monoclinic K2V5O13 (potassium vanadium oxide) in C2, No. 5 by r2SCAN+U => ρ 2.33 g/cm3, decomposition energy (negative if stable) 61 meV atom⁻¹
cubic K2TeCl6 by DFT-r2SCAN => computed E_g^dir 2.96 eV
monoclinic Rb3SiS3 in C2/m, No. 12 by r2SCAN+rVV10 => magnetic moment 0.0 μB/atom
rhombohedral CsBiTe2 (cesium bismuth telluride) in R-3m, No. 166 by DFT-PBE => magnetic moment 0.0 μB/atom